DFT results

Q: What does DFT-HSE06 give for a neutral Ag-on-Te antisite (site 2 of 2) in ScAgTe2 [P2/m] (32-atom cell)?
A: The calculated largest eigenvalue gap in the neighborhood of the Fermi level is 1.268 eV and the calculated HOMO-LUMO gap is 0.000 eV.

Q: What does HISS give for the (11-20) face of trigonal In2AlN3 [P-3m1] (7.9 Å film)?
A: The VBM depth below vacuum is 5.05 eV.

Task: estimate the TM result for a chromium-for-tungsten substitution (Cr_{W}) in orthorhombic tungsten semicarbide (1 in 16) (remark: doubtful: it includes the strain energy of another functional's geometry).
Answer: substitution energy 0.11 eV

Q: What does DFT-r2SCAN give for a neutral Ni vacancy (10-fold site) in LaNi6Cu6 [C2/m] (26-atom cell, from the pure elements)?
A: The defect formation energy is 1.32 eV.

Q: What does DFT-PBEsol give for tetragonal USn3 [P4/mmm]?
A: The electronic density of states near the Fermi level (within about 0.4 eV) is 1.623 states/eV per atom and the maximum local spin moment is 1.839 Bohr magnetons.

Task: estimate the vdW-DF2 result for a sheet of NiRe2O8 [P-3m1] (2 layers).
Answer: hole effective mass (harmonic mean over directions) 2.590 m_0 and maximum local spin moment 1.618 Bohr magnetons

Q: What does r2SCAN+D3(BJ) give for trigonal Hf3ZrS2Se6 [P3m1]?
A: The cell parameter a is 3.734 Å and the cell length c is 24.46 Å.

Task: estimate the DFT-r2SCAN result for an iodine-for-tellurium substitution (I_{Te}) (site 1 of 2) in rhombohedral La8GeP3Te4 [R-3m] (1 in 8).
Answer: cell parameter a 8.791 Å, cell length c 22.50 Å, ⟨d⟩ from the doped site to its 6 NNs 3.356 Å and ΔV/V (per-atom volumes) 0.193 %

Task: estimate the HSEsol+SOC result for the (0 0 1) face of orthorhombic WIr2Al8 [Immm] (16.5 Å film).
Answer: electronic density of states near the Fermi level (within about 0.2 eV) 0.247 states/eV per atom

Task: estimate the DFT-PBEsol result for monoclinic TaW4Mo [P2_1/m].
Answer: volume per atom 15.9 Å³ per atom

Task: estimate the DFT-r2SCAN result for a neutral germanium monovacancy (V_{Ge}) in orthorhombic BaRu2Ge2 [Fddd] (30-atom cell).
Answer: average outward relaxation of the first-neighbor shell around the defect -0.163 Å and largest displacement magnitude among host-lattice atoms 0.214 Å

Task: estimate the rVV10 result for a rhenium-for-zirconium substitution (Re_{Zr}) in 1T-zirconium ditelluride (1 in 9).
Answer: electronic density of states near the Fermi level (within about 0.4 eV) 0.420 states/eV per atom, DOS spin polarization near EF -5.63 % and maximum local spin moment 1.119 Bohr magnetons

Task: estimate the mTASK result for a 2D form of 4H-cadmium(II) bromide (1 layer) (remark: doubtful).
Answer: hole effective mass (harmonic mean over directions) 1.163 m_0

Q: What does SCAN give for the (1 1 0) face of antifluorite lithium sulphide (22.1 Å film)?
A: The VBM depth below vacuum is 5.71 eV.

Task: estimate the AM05 result for a neutral native cobalt interstitial (Co_{i}) in tetragonal CaRuCoSi2 [I-4m2] (25-atom cell).
Answer: electronic density of states near the Fermi level (within about 0.4 eV) 0.536 states/eV per atom

Task: estimate the DFT (LDA) result for a neutral copper antisite on the indium site (Cu_{In}) in orthorhombic InCu3O2 [Ibam] (36-atom cell, from the pure elements) (remark: doubtful: it includes the strain energy of another functional's geometry).
Answer: defect formation energy 1.00 eV

Task: estimate the BEEF-vdW result for the (0 0 1) face of monoclinic Ti4C2O [C2/m] (9.2 Å film).
Answer: electronic density of states near the Fermi level (within about 0.2 eV) 0.789 states/eV per atom

Task: estimate the rVV10 result for monoclinic ordered HfSe0.5Te1.5 [Pm].
Answer: wavenumber of the lowest-lying optical phonon at the Brillouin zone centre (negative if imaginary) 43.59 cm^-1

Q: What does HSE06+D3(BJ) give for triclinic CdVO3 [P-1] (remark: doubtful)?
A: The effective mass of electrons is 1.15 m_0.

Q: What does DFT (LDA) give for the (001) surface of Al [P4132] (5.2 Å film)?
A: The electronic density of states near the Fermi level (within about 0.2 eV) is 0.414 states/eV per atom.

Task: estimate the HSE06+D3 result for rhombohedral HfSHBr [R3m].
Answer: calculated band gap 3.12 eV

Task: estimate the PET-MAD-S 1.6 (machine-learned potential) result for In2Al3P4Sb [R3m].
Answer: formation energy -0.44 eV/atom

Q: What does DFT-r2SCAN give for a neutral hafnium monovacancy (V_{Hf}) (12-fold site) in monoclinic Hf3Cu6Ga5 [C2/m] (28-atom cell, from the pure elements)?
A: The defect formation energy is 2.89 eV.

Q: What does DFT-r2SCAN give for a cobalt-for-phosphorus substitution (Co_{P}) in chalcopyrite-type CuPN2 (1 in 8) (remark: doubtful)?
A: The substitution energy is 2.72 eV.